{"formula": "ZnSe/AlAs on GaAs(110)", "xc": "HSE06 with spin–orbit coupling", "remark": "this method failed a lab check: barrier for electrons", "conduction band discontinuity ΔEc (positive if higher in the second layer) [eV]": 0.173}
{"formula": "Pnnm FeAs2(010)/R-3c Al2O3(01-12) junction", "xc": "r2SCAN+rVV10 with HSE06 band edges", "valence band discontinuity ΔEv (positive if higher in the film) [eV]": 2.35, "conduction band discontinuity ΔEc (positive if higher in the film) [eV]": -4.53}
{"formula": "Fm-3m Rh(111)/P4_2/mnm MgTa2O6(101)", "xc": "r2SCAN+rVV10", "remark": "this method failed a lab check: work of separation", "work of separation [J m-2]": 0.947}
{"formula": "tetragonal TiCuGeAs (111)", "sg": "P4/nmm", "xc": "r2SCAN meta-GGA", "surface energy σ [J m-2]": 1.20}